Calculated properties

At the r2SCAN with HSE06 band edges level, interstitial N in rhombohedral LaAlO3 (R-3c) (in the growth that favours it most, with chemical potentials relative to the elements of -1.03 eV for N) (remark: a lower state may be missing; not checked against measurements) shows a defect formation energy at the valence band maximum (q = +3) of 2.54 eV, a defect formation energy at the valence band maximum (q = +2) of 3.38 eV, a defect formation energy at the valence band maximum (q = +1) of 5.12 eV, a defect formation energy at the valence band maximum (q = 0) of 6.87 eV, a defect formation energy at the valence band maximum (q = -1) of 9.53 eV and a defect formation energy at the valence band maximum (q = -2) of 14.71 eV. According to RPBE on rescaled r2SCAN geometries, Ar bound to the Sc vacancy in cubic ScAl (Pm-3m) (8 Al and 6 Sc around Ar, counting the energy to form the vacancy, Ar dissolved from its own gas, removed Sc placed in a pure Sc reservoir) (remark: not checked against measurements) has a solution energy E_sol excluding zero-point energy of 4.99 eV and an energy of dissolution (r2SCAN ZPVE included) of 5.01 eV. According to rev-vdW-DF2, the reaction CH3C(CH)(O)O* + O* → CH3C(C)(O)O* + OH* on Ir(100) (remark: this method missed its lab check) has an E_TS − E_IS, with the reactants adsorbed separately as the initial state of 0.74 eV. At the DFT (r2SCAN) level, cubic MgAl2O4 (Fd-3m) (spinel structure, shear on (111) along [-1-12], other stresses relaxed) (remark: past the first instability in r2SCAN) shows a relative volume change at 24.5% shear strain of 0.8 %, a relative volume change at 28% shear strain of 1.1 %, a relative volume change at 31.5% shear strain of 1.5 % and a relative volume change at 35% shear strain of 1.7 %. At the PBEsol ΔSCF on r2SCAN+rVV10 geometries level, a C atom (bonded to H and 2 C, and to Ge of the surface; one of 2 alike) of intact adsorbed Ru(EtCp)2 on clean Ge(100)-p(2×2) with buckled dimers (surface coverage 0.78 nm⁻²) (remark: not checked against measurements; partly dissociated, with a bond stretched by over 18%) shows a core-level C 1s binding-energy shift (relative to C bonded to H, 2 C and Ru in gaseous Ru(EtCp)2, the lower in binding energy of 2 such) of -0.75 eV. At the DFT (PBEsol) level, the band of the Hf-Cl stretch of Cl bonded to Hf (one mode per cell) at the reacting site after the step O-HfCl3* + H → O-HfCl2* + HCl (earlier: HfCl4 binds at O-H and loses Cl as HCl) on Q³ α-cristobalite SiO2(101) surface (4.9 SiOH nm⁻²) (supercell cross-section 1.6 nm²) (remark: such values missed their lab check in r2SCAN+rVV10; the product may have lower forms; less sure, as it couples to atoms that were held) shows a harmonic frequency of 325 cm-1. At the r2SCAN + Kubo-Greenwood on PBEsol geometries level, a random distribution of Ag on the Ta sublattice of cubic Ta (Im-3m) (defect-to-lattice-site ratio 12.0:100, frozen ions, orientationally averaged) shows a residual resistivity ρ_0 of 60.4 μΩ-cm and a ρ_res/c (c = defect concentration) of 5.0 μΩ cm per % of sites. At the DFT (r2SCAN) level, InAlP2 (P-4m2) with Te on 6.25% of the P sites (1.4×10²¹ cm⁻³) (ordered alloy, periodic array of neutral dopants, at the undoped r2SCAN lattice, no spin-orbit coupling) (remark: not checked against measurements) shows a conduction valley energy at k = 0.21·Z (from Γ) relative to the CBM in the undoped host of 0.133 eV, a variation with doping of E_c − E_CBM for the valley at 0.21 of the way from Γ to Z of 0.051 eV, an energy of the conduction valley at R relative to the band edge in the undoped host of 0.264 eV and a doping-induced change in the R conduction-valley energy relative to the CBM of 0.055 eV. According to r2SCAN-D4//ωB97X-D3(BJ), an intermediate of the gas-phase ligand exchange HfF4 + Al(N(CH3)2)3 → Hf(N(CH3)2)F3 + Al(N(CH3)2)2F (singlet, with both the old and the new bonds) (remark: not checked against measurements) has a relative enthalpy at 298 K (vs. separated reactants) of -208.7 kJ mol⁻¹. At the rev-vdW-DF2 level, RuO(CH2CHCHCH2)* on O-precovered Ru(10-15), 8.9 O nm⁻² (cell cross-section 1.35 nm^2) (remark: this method missed its lab check on clean surfaces; the layer rearranges into a higher form than its reference, and a lower one may exist; a bond is so stretched that an adsorbate may be little more than its pieces; the search may have missed a lower arrangement of the layer) shows an adsorption energy penalty vs. the clean surface (positive = weaker binding) of 2.28 eV. According to HISS, an N vacancy with added O near the interface of Al2O3 on Al0.25Ga0.75N(0001) (1.5 Å into the Al0.25Ga0.75N from interface 1, the Ga face, (0001), of Al0.25Ga0.75N against Al2O3) (remark: one site in one model; not checked against measurements) has an energy gain on capture of a free O atom (positive if bound) without change of the charge state 0 of 7.50 eV, an energy gain on capture of a free O atom (positive if bound) without change of the charge state -1 of 7.34 eV and an O removal energy referenced to the free atom at E_F = E_v + E_g of Al0.25Ga0.75N (positive if bound) of 7.34 eV. At the hybrid DFT (HSE06) level, W_Hf–H_i in m-HfO2 (charge 0, spin 1/2, about C1 symmetry, nucleus: O with 1 W at 2.01 Å, 2 Hf at 2.05 to 2.14 Å and 1 H at 2.18 Å, 2.01 Å from the atom with the most spin) shows a ¹⁷O A_iso of 2.60 MHz, a ¹⁷O anisotropic hfi parameter (A∥ − a)/2 of -7.32 MHz, an oxygen-17 quadrupole coupling constant (QCC) of -2.97 MHz, a η_EFG of 0.38, a net spin within the atom's Voronoi cell of 0.051 electrons and an atomic p spin population ρ_p (PAW sphere) of 0.019 electrons. According to DD-r2SCAN, the point defect C_i in monoclinic ZrO2 (P21/c) (M_tot = 1 μ_B at q = -3, M_tot = 0 μ_B at q = -4, metastable state at q = -3) (remark: one charge is never the lowest (negative U); the same atoms are lower as another defect; such values missed their lab check) has an emission FWHM at 0 K for electron capture in charge state -3 of 0.43 eV. At the level of a mean-field microkinetic model on r2SCAN+rVV10//rev-vdW-DF2 (worse than guessing on published processes), thermal ALD cycle [RhCl(PF3)2]2/purge/CH3CH(CH3)OH/purge for Rh growth on Rh(111) (doses: 10 Pa for 2 s then 100 Pa for 10 s, with 5 s purges) (remark: this model missed its lab check; the slab's lower magnetic state isn't used; unlimited, CVD-like growth from an endless supply of gas) shows a net Rh growth per cycle at 400 °C of 0.19 atoms/nm². At the DFT (PBEsol) level, a 6-atom Re cluster on the β-Si3N4(10-10) surface terminated by 4.5 NH2 and 4.5 NH per nm² (non-reacted adsorption configuration) (remark: the same calculation in r2SCAN+rVV10 missed its lab check; may include a change of the surface itself) shows a flat-lying to heaped or upright conversion energy of -4.95 eV. According to DFT (r2SCAN), Mg-substituted polar orthorhombic ZrO2 with Mg on 6.25% of cation sites and 3.12% of the O sites vacant to compensate it ((001)-oriented film at 0% epitaxial strain, biaxial, one Zr30Mg2O62 special quasirandom structure, uniform switching through the t-phase) (remark: not checked against measurements; the polar phase is strongly distorted; probably an upper bound) has an energy barrier for polarization reversal of 19.6 meV per formula unit.